Simulation summary

O vacancy close to the Ge(001)/GeO$_{2}$ interface, 4.9 Å into the amorphous GeO2 from interface 2, at a site bonded to 2 Ge by HISS (remark: one site in one model; not converged with the cell's size; the same calculation in HSE06 missed its lab check) => effective correlation energy U (charge +1) 0.26 eV, effective correlation energy U (charge 0) 1.24 eV
hydroxylated β-Ga$_{2}$O$_{3}$(010) with 5.8 terminal and 5.8 bridging OH/nm², reaction O-H* + MoO2Cl2 → O-MoO2Cl* + HCl (first ligand exchange), 1.37 nm² cell by r2SCAN+rVV10 => length of the new Mo-O bond in the product 1.78 Å